Computed values

Calculations on interstitial oxygen near the interface between amorphous HfO2 and the underlying amorphous In3GaZn2O8 (layer: amorphous HfO2, distance from interface 1: 5.1 Å, bonded atoms: 3 Hf + 1 O (charge +2), 3 Hf (charge -2)) with HISS (remark: one site in one model; a metastable level in HSE06; the glass itself may hold the carrier; the defect moves or rebonds away from this site; a charge may be bound only by the small cell; the same calculation in HSE06 missed its lab check) yield a transition level above valence band of amorphous In3GaZn2O8 (+2/+1) of 0.27 eV.

With DFT-r2SCAN, we obtain for N on O's site near the interface of amorphous Al2O3 on amorphous In3GaZn2O8 (0.1 Å into the amorphous In3GaZn2O8 from interface 1, at a site bonded to 1 Al + 1 Ga + 1 In) (remark: one site in one model; one charge is only metastable; the glass itself may hold the carrier; includes a wider rearrangement of the stack; not converged with the cell's size; its depth differs with its charge; the same calculation in HSE06 missed its lab check) a transition level above valence band of amorphous In3GaZn2O8 (+2/+1) of 1.44 eV.